hybrid DFT (HSE06) gives Co substituting for Al in Ca3Al3Si2NbO14 in P321 (1 in 6) a lattice parameter a of 8.025 Å, a cell parameter along the c axis of 4.930 Å, an average distance from the dopant site to its 4 nearest neighbors of 1.878 Å and a ΔV/V (per-atom volumes) of 0.658 %.
DFT (r2SCAN) gives SiC in P3m1 a lattice parameter a of 6.155 Å and a cell parameter along the c axis of 12.59 Å.